Computed values

| formula | space group | method | remark | mixing energy relative to HgZnSe₂O₈ and HgZnS₂O₈ in the Pm structure [meV atom⁻¹] |
|---|---|---|---|---|
| HgZnSeSO₈ | Pm | PBE+D3(BJ) | doubtful: it includes the strain energy of another functional's geometry | -5.506 |